Simulation summary

| crystal | symmetry | case | method | result | expt. |
|---|---|---|---|---|---|
| Al18In17VP36 | Pm | - | r2SCANh | V/N 23 Å3/atom | - |
| GaLa2N3 | C2/c | - | an optimally tuned hybrid with spin-orbit coupling | calculated bandgap 2.6 eV | - |
| MoS5 | Cmcm | - | rev-vdW-DF2 | V/N 20 Å3/atom | - |
| Al2Si2O7 | C2/c | Na_{i} | r2SCAN, against HSE06's band edges | depth of the donor charge transition level from the CBM 0.86 eV; ionisation energy of the defect's deepest level with respect to the closer band edge 0.86 eV | - |
| Mo27C26 | P-6m2 | nonmagnetic calculation | DFT-r2SCAN | ρ 8.65 g cm⁻³; E_coh per atom 6.73 eV atom⁻¹; DOS at the Fermi level 0.224 per eV per atom | - |
| β-GaSe | P63/mmc | - | r2SCAN+D4 | ρ 5.00 g cm⁻³; E_compound − E_competing phases -92 meV/atom | density = 5.03 g/cm³ (hexagonal) |
| ScRhGe | Pnma | (101) surface | DFT-r2SCAN | CH4 adsorption energy ΔE_ads in the molecular state from r2SCAN -0.24 eV | - |
| (101)-oriented Sc3AsTe surface | P21/m | - | r2SCAN+rVV10 | E_surf 1.0 J/m² | - |
| AlCd2CuTe4 | Pmn21 | - | HSE06+D3 | ΔH_f -0.4 eV atom⁻¹ | - |
| In2Mg3Se6 | R3 | - | DFT-HSE06 | calculated minimum direct energy gap 2.00 eV; calculated band gap in the presence of spin-orbit coupling 1.95 eV | - |
| RhSc3C4 | C2/m | - | DFT-r2SCAN | ρ 5.12 g cm⁻³; E_compound − E_competing phases -28 meV/atom; E_coh per atom 6.62 eV atom⁻¹; DOS at the Fermi level 0.19 per eV per atom | - |
| ZrSeS2 | P21/m | - | vdW-DF3-opt2 | ΔH_f -1.2 eV atom⁻¹ | - |
| (001)-oriented orthorhombic PtGe surface | - | - | r2SCAN+rVV10 | work function φ 4.8 eV | - |
| AgCdAsO4 | Fdd2 | - | DFT-r2SCAN | V/N 14 Å3/atom | - |
| Al2CoF9 | P-3m1 | - | DFT-r2SCAN | calculated minimum direct energy gap 1.06 eV | - |
| In2Mg2Te5 | C2 | nonmagnetic calculation | r2SCAN+rVV10 | ΔH_f -0.7 eV atom⁻¹ | - |
| anti-Ruddlesden–Popper Ba4As2O | I4/mmm | neutral V_{Ba} | r2SCAN+rVV10 | change in total supercell magnetisation on introducing a vacancy 0.00 Bohr magnetons | - |
| AgRh15Mn16Si16 | Cm | - | DFT-r2SCAN | ρ 7.37 g cm⁻³; E_compound − E_competing phases 22 meV/atom; E_coh per atom 5.06 eV atom⁻¹; DOS at the Fermi level 0.28 per eV per atom | - |
| In3AsS2 | Immm | - | DFT-r2SCAN | magnetic moment 0.0 μ_B/atom | - |
| ZnCu2SiSe4 | Pmn21 | elements: Cu and Si | DFT-r2SCAN | energy cost of the most favourable interchange of one copper atom and one silicon atom 2.59 eV | - |
| InAsTe3 | R3m | - | the study of doping limits (r2SCAN+rVV10, against HSE06's band edges) | n-type Fermi-level limit below E_C 0.329 eV | - |
| Sb2N5F11 | C2/c | - | r2SCAN+rVV10 | ρ 3.44 g cm⁻³; E_compound − E_competing phases 128 meV/atom; E_coh per atom 3.74 eV atom⁻¹ | - |
| LiNiVO4 | Imma | (001) surface | r2SCAN+U | adsorption energy of atomic hydrogen on a surface anion -0.02 eV | - |
| Ga2Sr2O5 | Ima2 | - | G0W0 with spin-orbit coupling | calculated bandgap 4.2 eV | - |
| Pd6MnMg2 | P42/mnm | - | DFT-r2SCAN | shear modulus μ 47 GPa; E 126 GPa | - |
| cubic In2Ge2O7 | - | - | a fit to the RPA's screening (on r2SCAN's bands) | inverse range of the dielectric screening 1.47 Å⁻¹ | - |
| HfCr2 | Fd-3m | - | DFT-r2SCAN | ΔH_f 0.1 eV atom⁻¹ | - |
| Al3Ti2C4 | P63/mmc | - | DFT-r2SCAN | magnetic moment 0.0 μ_B/atom | - |
| In2ZrSe3 | P21/m | - | DD-r2SCANH with spin-orbit coupling | DD-r²SCANH direct–fundamental gap difference E_g,dir − E_g 0.06 eV | - |
| Mo3B2 | P4/mbm | dilute As solute | DFT-r2SCAN | arsenic heat of solution 1.70 eV; solution energy of As referenced to its chemical potential at saturation 2.41 eV; volume change per As solute atom 10.4 Å^3 | - |
| GaZnAgSe3 | C2221 | - | DFT-r2SCAN | ion-clamped dielectric constant (r²SCAN) 7.36 | - |
| Nb4Tl4O13 | F-43m | - | DFT-r2SCAN | magnetic moment 0.1 μ_B/atom | - |